Computed values

r²SCAN+rVV10 run on Ce₄GdRb₇S₁₂ in P2/m, No. 10, (131) face finished: work function = 3.59 eV